DFT results

compound; space group; case; functional; remark; result; observed
ZrTi4Sn3O16; Pc; -; DFT-r2SCAN; -; volume 11.4 Å³ per atom; -
Ga3BN4; Cm; -; a calculation of effective masses (r2SCAN on HSE06's structure, without spin-orbit coupling); -; "density-of-states mass of the electrons 0.28 mₑ; density-of-states mass of the holes 1.13 mₑ; mean hole mass 0.80 mₑ; electrons' least distance to the next band, among the states near their edge 1.41 eV; electron mass in the lightest direction 0.27 mₑ; electron mass in the heaviest direction 0.31 mₑ"; -
CdPt3O7; R-3; -; DFT-r2SCAN; -; bulk modulus 86 GPa; -
Ca2MgMoO6; P21/c; -; r2SCAN+U; -; "density 4.28 g/cm³; energy above competing phases 0 meV/atom"; -
(210) SC16 GaAs surface; -; -; r2SCAN+rVV10; -; surface energy 0.83 J/m²; GaAs (F-43m): surface energy = 0.76 J/m² ((110) face, fracture surface energy)
La2Y5Ac4ScO18; P21/c; -; DFT-r2SCAN; -; "electronic permittivity 4.23; lowest optical vibration at Γ 47 cm⁻¹; highest vibration at Γ, with the longitudinal shift 622 cm⁻¹; mean frequency of the polar vibrations 86 cm⁻¹"; -
MgAs2Se4; C2/m; -; DFT-r2SCAN; -; volume 26.1 Å³ per atom; -
(321) Pd3CuIn4 surface; Im-3m; -; DFT-r2SCAN; -; surface energy 0.92 J/m²; -
LaHTe; P-6m2; temperature: 900, bands: hse06, carriers: electrons, doping: 19; perturbation theory (r2SCAN); -; electronic permittivity, as AMSET was given it 8.5; -
LuCu3In2O6; C2/m; -; r2SCAN+U; -; volume 14.0 Å³ per atom; -
KTi2F6; Fm-3m; -; DFT-r2SCAN; -; "largest atomic moment 1.06 μB; magnetisation 0.26 T; size of the spin polarisation at Fermi level 100 %; lead of parallel spins over the best other order 27 meV per magnetic atom"; -
RbKGa2O4; Pbca; temperature: 300; Boltzmann equation in PET-MAD, on a structure that the potential relaxed and DFT didn't; -; "mean lattice thermal conductivity at 300 K by the Boltzmann equation in a learned potential 1.61 W/(m K); mean lattice thermal conductivity with one isotope of each element at 300 K by the Boltzmann equation in a learned potential 1.61 W/(m K); mean width of the phonons, as a share of their frequency, at 300 K by the Boltzmann equation in a learned potential 3.96 %; share of the heat-carrying phonons' scattering that is by four-phonon collisions at 300 K by the Boltzmann equation in a learned potential 14.0 %; free path beyond which half of the heat is carried at 300 K by the Boltzmann equation in a learned potential 16.5 nm"; -
SiO2; C2/m; -; DFT-HSE06; -; calculated band gap 7.65 eV; SiO2 (phase not stated): band gap = 9.0 eV (indirect)
(110) LiMgGa surface; P4/nmm; -; DFT-r2SCAN; -; surface energy 0.41 J/m²; -
HoCr6Ge4; C2; -; DFT-r2SCAN; "4f moments left out; the magnetic order is undecided"; magnetic moment 0.00 μB per atom; -
CuAuGa2Te4; Pc; temperature: 900, bands: hse06, carriers: holes, doping: 19; AMSET without the carriers' screening of phonons (r2SCAN's bands fitted to HSE06's, with spin-orbit coupling); -; "mobility of holes at 900 K by AMSET 44 cm²/(V s); mobility of holes at 900 K by AMSET along the second-best axis 43 cm²/(V s); share of polar phonons in the pure crystal's scattering of holes at 900 K 91 %; rate at which polar phonons scatter holes in the pure crystal at 900 K 61.9 per ps; mobility with 10¹⁹ holes per cm³ at 900 K by AMSET 38 cm²/(V s); conductivity with 10¹⁹ holes per cm³ at 900 K by AMSET 61 S/cm"; -
kesterite Cu2ZnGeS4; I-4; -; DFT-HSE06; -; calculated least direct gap 1.91 eV; band gap = 1.85 eV (kesterite, direct)
Pb2As; P-3m1; -; optB86b-vdW; -; volume 28.0 Å³ per atom; -
Pa2SbAs; R-3m; -; r2SCAN+rVV10; -; magnetic moment 0.00 μB per atom; -
(021) Ta2Nb4PtAl surface; Pmmm; -; DFT-r2SCAN; -; surface energy 2.56 J/m²; -
SrMg30NiO32; P4/mmm; -; r2SCAN+U; -; formation energy -2.95 eV per atom; -
CuAsP; P21/c; -; DFT-PBEsol; -; formation energy -0.04 eV per atom; -
Ni3TeO6; Ia-3; -; DFT-r2SCAN; -; bulk modulus 167 GPa; -
CdB4N4; P-6m2; -; DFT-r2SCAN; -; calculated band gap 0.00 eV; -